phonons alone in r2SCAN, at 300 K gives Sc5B4N3 [P-3m1, #164] (spin-orbit: if heavy) a phonon-limited electrical resistivity at 300 K (r2SCAN, including any spin-orbit correction) of 20.85 uOhm cm and a conduction-electron mean free path at 300 K calculated with r2SCAN plus any correction for spin-orbit interaction of 13.0 nm.

phonons alone in r2SCAN, at 300 K gives La3Cu2O4Se2 [I4/mmm, #139] (spin-orbit: if heavy) a phonon-limited electrical resistivity at 300 K (r2SCAN, including any spin-orbit correction) of 108.24 uOhm cm and a conduction-electron mean free path at 300 K calculated with r2SCAN plus any correction for spin-orbit interaction of 4.0 nm.

phonons alone in r2SCAN, at 300 K gives Ti9Ge5Si2 [I-42m, #121] (spin-orbit: if heavy) a phonon-limited electrical resistivity at 300 K (r2SCAN, including any spin-orbit correction) of 62.58 uOhm cm and a conduction-electron mean free path at 300 K calculated with r2SCAN plus any correction for spin-orbit interaction of 5.2 nm.

phonons alone in r2SCAN, at 300 K gives Sr2BeAl [R3m, #160] (spin-orbit: if heavy) (remark: relaxed again to a volume 9% larger than its try's) a phonon-limited electrical resistivity at 300 K (r2SCAN, including any spin-orbit correction) of 41.86 uOhm cm and a conduction-electron mean free path at 300 K calculated with r2SCAN plus any correction for spin-orbit interaction of 4.9 nm.

the Boltzmann equation for a metal (on r2SCAN's electron-phonon coupling, with PBEsol's spin-orbit correction) predicts that In3Te4 [R-3m, #166] (spin-orbit: if heavy) has a phonon-limited electrical resistivity at 300 K (r2SCAN, including any spin-orbit correction) of 97.03 uOhm cm, a lowest principal value of ρ_e-ph at 300 K from r2SCAN with any correction for spin-orbit interaction of 69.79 uOhm cm, a ρ_max/ρ_min over directions (r2SCAN, SOC-corrected where applicable) of 6.34, a conduction-electron mean free path at 300 K calculated with r2SCAN plus any correction for spin-orbit interaction of 4.5 nm, a Drude relaxation time at 300 K (r2SCAN, with any spin-orbit correction) of 5.4 fs and a line resistivity at 8 nm linewidth and 300 K (square cross-section, r2SCAN with any spin-orbit coupling correction) of 97.8 uOhm cm.

the Boltzmann equation for a metal (on r2SCAN's electron-phonon coupling, with PBEsol's spin-orbit correction) predicts that Zr3Os4Al [R-3m, #166] (spin-orbit: if heavy) has a phonon-limited electrical resistivity at 300 K (r2SCAN, including any spin-orbit correction) of 16.00 uOhm cm, a lowest principal value of ρ_e-ph at 300 K from r2SCAN with any correction for spin-orbit interaction of 15.60 uOhm cm, a ρ_max/ρ_min over directions (r2SCAN, SOC-corrected where applicable) of 1.04, a conduction-electron mean free path at 300 K calculated with r2SCAN plus any correction for spin-orbit interaction of 12.9 nm, a Drude relaxation time at 300 K of 20.6 fs and a line resistivity at 8 nm linewidth and 300 K (square cross-section, r2SCAN with any spin-orbit coupling correction) of 36.9 uOhm cm.

phonons alone in r2SCAN, at 300 K predicts that C54 TiGe2 [Fddd] (spin-orbit: if heavy) has a phonon-limited electrical resistivity at 300 K (r2SCAN, including any spin-orbit correction) of 13.90 uOhm cm and a conduction-electron mean free path at 300 K calculated with r2SCAN plus any correction for spin-orbit interaction of 11.2 nm.

the Boltzmann equation for a metal (on r2SCAN's electron-phonon coupling, with PBEsol's spin-orbit correction) gives Rb3Au3Zn4 [P-3m1, #164] (spin-orbit: if heavy) (remark: relaxed again to a volume 9% larger than its try's) a phonon-limited electrical resistivity at 300 K (r2SCAN, including any spin-orbit correction) of 28.29 uOhm cm and a conduction-electron mean free path at 300 K calculated with r2SCAN plus any correction for spin-orbit interaction of 9.1 nm.

the Boltzmann equation for a metal (on r2SCAN's electron-phonon coupling, with PBEsol's spin-orbit correction) gives TiSiTe [P4/nmm, #129] (spin-orbit: if heavy) a phonon-limited electrical resistivity at 300 K (r2SCAN, including any spin-orbit correction) of 21.55 uOhm cm, a smallest principal value of the phonon-limited resistivity tensor at 300 K of 14.77 uOhm cm, a maximum-to-minimum directional resistivity ratio of 17.80, a conduction-electron mean free path at 300 K calculated with r2SCAN plus any correction for spin-orbit interaction of 13.2 nm, a Drude relaxation time at 300 K (r2SCAN, with any spin-orbit correction) of 26.2 fs and a line resistivity at 8 nm linewidth and 300 K (square cross-section, r2SCAN with any spin-orbit coupling correction) of 35.7 uOhm cm.

phonons alone in r2SCAN, at 300 K gives KBeZn12 [Fm-3c, #226] (spin-orbit: if heavy) a phonon-limited electrical resistivity at 300 K (r2SCAN, including any spin-orbit correction) of 14.67 uOhm cm and a conduction-electron mean free path at 300 K calculated with r2SCAN plus any correction for spin-orbit interaction of 21.8 nm.

phonons alone in r2SCAN, at 300 K gives α-Ti3AlC2 (spin-orbit: if heavy) a phonon-limited electrical resistivity at 300 K (r2SCAN, including any spin-orbit correction) of 16.92 uOhm cm and a conduction-electron mean free path at 300 K calculated with r2SCAN plus any correction for spin-orbit interaction of 12.2 nm.

the Boltzmann equation for a metal (on r2SCAN's electron-phonon coupling, with PBEsol's spin-orbit correction) gives La3Bi2Te3 [P4/nmm, #129] (spin-orbit: if heavy) a phonon-limited electrical resistivity at 300 K (r2SCAN, including any spin-orbit correction) of 31.83 uOhm cm, a lowest principal value of ρ_e-ph at 300 K from r2SCAN with any correction for spin-orbit interaction of 21.23 uOhm cm, a ρ_max/ρ_min over directions (r2SCAN, SOC-corrected where applicable) of 774.54, a conduction-electron mean free path at 300 K calculated with r2SCAN plus any correction for spin-orbit interaction of 11.9 nm, a Drude relaxation time at 300 K (r2SCAN, with any spin-orbit correction) of 10.5 fs and a line resistivity at 8 nm linewidth and 300 K (square cross-section, r2SCAN with any spin-orbit coupling correction) of 49.8 uOhm cm.

the Boltzmann equation for a metal (on r2SCAN's electron-phonon coupling, with PBEsol's spin-orbit correction) predicts that Zr4B4BiS [P-6m2, #187] (spin-orbit: if heavy) has a phonon-limited electrical resistivity at 300 K (r2SCAN, including any spin-orbit correction) of 20.23 uOhm cm, a lowest principal value of ρ_e-ph at 300 K from r2SCAN with any correction for spin-orbit interaction of 14.70 uOhm cm, a ρ_max/ρ_min over directions (r2SCAN, SOC-corrected where applicable) of 5.57, a conduction-electron mean free path at 300 K calculated with r2SCAN plus any correction for spin-orbit interaction of 10.2 nm, a Drude relaxation time at 300 K (r2SCAN, with any spin-orbit correction) of 13.4 fs and a line resistivity at 8 nm linewidth and 300 K (square cross-section, r2SCAN with any spin-orbit coupling correction) of 26.4 uOhm cm.

the Boltzmann equation for a metal (on r2SCAN's electron-phonon coupling, with PBEsol's spin-orbit correction) predicts that MgPt [P4/mmm] (spin-orbit: if heavy) has a phonon-limited electrical resistivity at 300 K (r2SCAN, including any spin-orbit correction) of 3.03 uOhm cm, a lowest principal value of ρ_e-ph at 300 K from r2SCAN with any correction for spin-orbit interaction of 2.59 uOhm cm, a ρ_max/ρ_min over directions (r2SCAN, SOC-corrected where applicable) of 1.28, a conduction-electron mean free path at 300 K calculated with r2SCAN plus any correction for spin-orbit interaction of 44.0 nm, a Drude relaxation time at 300 K (r2SCAN, with any spin-orbit correction) of 34.0 fs and a line resistivity at 8 nm linewidth and 300 K (square cross-section, r2SCAN with any spin-orbit coupling correction) of 11.9 uOhm cm.

the Boltzmann equation for a metal (on r2SCAN's electron-phonon coupling, with PBEsol's spin-orbit correction) predicts that Pt4Zn3Ga [Pmmm, #47] (spin-orbit: if heavy) has a phonon-limited electrical resistivity at 300 K (r2SCAN, including any spin-orbit correction) of 5.82 uOhm cm, a smallest principal value of the phonon-limited resistivity tensor at 300 K of 4.26 uOhm cm, a maximum-to-minimum directional resistivity ratio of 1.86, a conduction-electron mean free path at 300 K calculated with r2SCAN plus any correction for spin-orbit interaction of 25.1 nm, a Drude relaxation time at 300 K (r2SCAN, with any spin-orbit correction) of 18.4 fs and a line resistivity at 8 nm linewidth and 300 K (square cross-section, r2SCAN with any spin-orbit coupling correction) of 13.8 uOhm cm.

phonons alone in r2SCAN, at 300 K gives Li5Ga2Al2 [P-3m1, #164] (spin-orbit: if heavy) a phonon-limited electrical resistivity at 300 K (r2SCAN, including any spin-orbit correction) of 11.65 uOhm cm and a conduction-electron mean free path at 300 K calculated with r2SCAN plus any correction for spin-orbit interaction of 20.2 nm.